Calculated properties

According to r2SCAN, troilite (FeS) in P$\bar{6}$2c has a valence-band separation E$_{v1}$ − E$_{v2}$ within the VBM spin channel of 0.00 eV.
According to r2SCAN+U+rVV10, RbAgFeCl$_5$ in C2/c has a valence-band separation E$_{v1}$ − E$_{v2}$ within the VBM spin channel of 0.03 eV.
At the r2SCAN+U level, ZnCo$_2$F$_6$ in P$\bar{3}$1m shows a valence-band separation E$_{v1}$ − E$_{v2}$ within the VBM spin channel of 0.00 eV.
At the r2SCAN level, Sr$_2$ScOsO$_6$ in P2$_1$/c shows a valence-band separation E$_{v1}$ − E$_{v2}$ within the VBM spin channel of 0.31 eV.
According to r2SCAN+rVV10, NpCl$_6$ in R$\bar{3}$ has a valence-band separation E$_{v1}$ − E$_{v2}$ within the VBM spin channel of 0.01 eV.
According to r2SCAN, AgHf2TeO8 in Cmmm has a valence-band separation E$_{v1}$ − E$_{v2}$ within the VBM spin channel of 0.05 eV.
At the r2SCAN+rVV10 level, TlBaPb$_2$Cl$_8$ in Pmmm shows a valence-band separation E$_{v1}$ − E$_{v2}$ within the VBM spin channel of 0.51 eV.
According to r2SCAN+U+rVV10, K$_2$TlCrCl$_6$ in P2$_1$/c has a valence-band separation E$_{v1}$ − E$_{v2}$ within the VBM spin channel of 0.00 eV.
At the r2SCAN+rVV10 level, Tb$_7$MnI$_{12}$ in R$\bar{3}$ shows a valence-band separation E$_{v1}$ − E$_{v2}$ within the VBM spin channel of 0.00 eV.
At the r2SCAN level, AgTiO3 in P-1 shows a valence-band separation E$_{v1}$ − E$_{v2}$ within the VBM spin channel of 0.07 eV.
According to r2SCAN+U, HgCoPu$_2$O$_8$ in Cmmm has a valence-band separation E$_{v1}$ − E$_{v2}$ within the VBM spin channel of 0.16 eV.
According to r2SCAN+rVV10, Ag2Cl6Ru in P-1 has a valence-band separation E$_{v1}$ − E$_{v2}$ within the VBM spin channel of 0.26 eV.
At the r2SCAN+U level, Li$_5$NiOF$_5$ in P4/mmm shows a valence-band separation E$_{v1}$ − E$_{v2}$ within the VBM spin channel of 0.79 eV.
According to r2SCAN+U, K$_3$Mn$_2$Br$_2$F$_5$ in I4/mmm has a valence-band separation E$_{v1}$ − E$_{v2}$ within the VBM spin channel of 0.00 eV.
According to r2SCAN+U, Fe$_3$Sb$_4$O$_6$F$_6$ in R3m has a valence-band separation E$_{v1}$ − E$_{v2}$ within the VBM spin channel of 0.00 eV.
According to r2SCAN, GdCuOS in P4/nmm has a valence-band separation E$_{v1}$ − E$_{v2}$ within the VBM spin channel of 0.00 eV.